First-principles data

Formula & Symmetry & Theory & Remark & Volume [Å³ per atom] \\
\hline
FeCo4Ni2Pd & Pm & SevenNet-0 (machine-learned potential) & - & 11 \\
Fe2Te3O12 & P21/c & r²SCAN & not the ground state & 15 \\